Simulation summary

SCAN gives Pt2InZn (Pmmm) an E<sub>f</sub> of -0.53 eV/atom.

AM05 predicts that BaCu<sub>2</sub>O<sub>4</sub> (I4<sub>1</sub>/a, #88) has an E<sub>f</sub> of -1.23 eV/atom.

r2SCAN+rVV10 predicts that ScCdAlO4 (R3m) (remark: doubtful: it includes the strain energy of another functional's geometry) has an E<sub>f</sub> of -2.89 eV/atom.

PET-OMAD-S (machine-learned potential) gives Sc<sub>2</sub>MoAlGa<sub>2</sub> (C2/m, #12) an E<sub>f</sub> of -0.48 eV/atom.

MACE-MPA-0 (machine-learned potential) gives SnGe₂SSeTe (No. 8) an E<sub>f</sub> of -0.24 eV/atom.

PBEsol gives Al<sub>7</sub>P<sub>4</sub>Sb<sub>3</sub> (R3, #146) an E<sub>f</sub> of -0.35 eV/atom.

r2SCAN gives MgScCu<sub>2</sub> (P4/mmm, #123) an E<sub>f</sub> of -0.17 eV/atom.

HSE06 predicts that KNaZnS2 (C2/c) has an E<sub>f</sub> of -1.14 eV/atom.

PBEsol predicts that PbCd2Hg2Se5 (I-4m2) has an E<sub>f</sub> of -0.35 eV/atom.

HSE06 gives SrAc<sub>2</sub>S<sub>2</sub>H<sub>4</sub> (I4/mmm, #139) an E<sub>f</sub> of -1.36 eV/atom.

MACE-MPA-0 (machine-learned potential) gives Mg<sub>3</sub>VRh<sub>4</sub> (P4/mmm, #123) an E<sub>f</sub> of -0.51 eV/atom.

PBEsol predicts that KRbLaAsSe4 (P2/m) has an E<sub>f</sub> of -1.11 eV/atom.

RPA@r2SCAN predicts that PtAl (P4/nmm, #129) has an E<sub>f</sub> of -0.99 eV/atom. As measured, PtAl (P213) has a formation enthalpy of -47.95 kcal/mol, or -1.04 eV/atom (298 K).

PBEsol gives Hf<sub>4</sub>AsSnN<sub>2</sub> (P-6m2, #187) an E<sub>f</sub> of -1.27 eV/atom.

LDA predicts that TaNb<sub>5</sub>N<sub>6</sub> (P-6m2, #187) (remark: doubtful: it includes the strain energy of another functional's geometry) has an E<sub>f</sub> of -1.76 eV/atom.

HSE06+D3(BJ) gives TiZrSnS2Se4 (Cm) (remark: doubtful: it includes the strain energy of another functional's geometry) an E<sub>f</sub> of -1.11 eV/atom.